Simulation summary

Crystal, Theory, Remark, ZPE-uncorrected reaction energy (electronic energies only) [eV], "ΔG_rxn (200 °C, each gas at 1 bar) [eV]", "ΔG_rxn (300 °C, each gas at 1 bar) [eV]", "ΔG_rxn (400 °C, each gas at 1 bar) [eV]"
overall reaction Ru(CH2CHCHCH2)(CO)3(g) + 11 N2O(g) → Ru(s) + 7 CO2(g) + 3 H2(g) + 11 N2(g), optB88-vdW//rev-vdW-DF2, "this method missed its lab check, putting depositions too far uphill", -27.04, -33.76, -34.96, -36.18
reaction MoBr4(g) + 4/3 NH3(g) → Mo(s) + 2/3 N2(g) + 4 HBr(g), optB88-vdW//rev-vdW-DF2, "this method missed its lab check, putting depositions too far uphill", 2.20, 0.41, 0.13, -0.14